## reaction of HF2⁻(aq) with the low-k SiOCH model cluster Si(OH)3-CH3 that cleaves the Si–C bond, explicit solvation by 2 further H2O, 1 mol dm⁻³ etchant, direct mechanism involving no adduct, as an alternative to the lowest route found
DLPNO-CCSD(T)/CBS//B3LYP-D4 plus ωB97M-V/SMD solvation results
remark: this method missed its lab check
Δ‡G at 25 °C (greatest increase from the reactants or any preceding local minimum): 165.5 kJ mol⁻¹

## interstitial H in amorphous In-Sn-Zn oxide (In:Sn:Zn = 3:1:2), 145-atom sample no. 2, Fermi level at the conduction band minimum, against ½H2
HSE06 (relaxed in HSE06) results
remark: a learned potential made the glass; not checked against measurements
formation energy at the most stable site in charge state +1: -1.31 eV
energy of formation at the most favourable site (charge -1, only the hydride included at -1): 0.93 eV

## wurtzite AlN (P63mc), Os on Al's site, net spin 0 μB at charge +1 and 1 μB at charge 0
DD-r2SCAN results
remark: such values missed their lab check
0 K emission peak width (FWHM) for capture of a CBM electron by the +1 charge state: 0.54 eV
emission FWHM at 0 K for hole capture in charge state 0: 0.55 eV

## InGaZnO4 (amorphous), reaction Ga-O + CH3OH → Ga-OCH3 + H-O of one molecule with one Ga-O bond, one 1.84 Å bond screened for low product energy, nearest neighbours 4 O for the attacked Ga and 2 Ga plus 1 Zn for the leaving O, whose remaining bonds lie 111° and 123° from this one
transition-state theory on r2SCAN+rVV10 results
remark: not checked against measurements; a learned potential made the glass; other bonds change too; includes the molecule's move from another atom, where it may react more easily; rough, as the saddle's unstable mode wasn't resolved; no tunnelling or back reaction
log10 prefactor (s⁻¹, incl. ZPE term, 25 °C): 13.6
log10 prefactor (s⁻¹, incl. ZPE term, 400 °C): 13.3
log10 prefactor (s⁻¹, incl. ZPE term, 900 °C): 13.2

## solid Bi(C15H39N4Si3) (C15H39N4Si3 has SMILES C[Si](C)(C)[N-]CCN(CC[N-][Si](C)(C)C)CC[N-][Si](C)(C)C), molecular crystal, space group R-3, 2 formula units per primitive cell
rev-vdW-DF2 results
remark: this method missed its lab check on differences between like compounds
ΔZPE of sublimation: -3.8 kJ mol⁻¹

## amorphous InGaZnO_x (In/Ga/Zn molar ratio 1/3/6), Ga atom (bonded to 5 O; 3.42 Å from the defect) at an O vacancy holding two H (charge 0; as two H on metals; the missing O was bonded to 4 Zn; nearest metals Zn at 1.8 Å, Zn at 2.1 Å, Zn at 2.4 Å, Zn at 2.8 Å and Ga at 3.4 Å)
LAK on r2SCAN geometries results
remark: such values missed their lab check; a learned potential made the glass
C_Q (e²qQ/h) of ⁷¹Ga: -8.0 MHz

## reaction EtCpH* → (EtCp)* + H* on Si-terminated NiSi2(111) precovered with 13.0 Si per nm², 1.15 nm² cell, EtCpH: 1-ethylcyclopentadiene
harmonic transition-state theory on r2SCAN+rVV10//rev-vdW-DF2 results
remark: the same calculation in rev-vdW-DF2 missed its lab check on clean surfaces' barriers; the surface itself rearranges; the layer rearranges into a higher form than its reference, and a lower one may exist; the barrier may be too high, as the path starts above the reactants' lowest state
log10 of the backward rate constant in site⁻¹ s⁻¹ at 300 °C and unit coverages: 2.5

## magnesium in place of an nickel atom in amorphous Ni60Nb40, arithmetic mean over sites
DFT-r2SCAN results
remark: not checked against measurements; a learned potential made the glass; only 2 sites gave a value
formation energy of the substitutional atom, bulk Mg and Ni references: 1.37 eV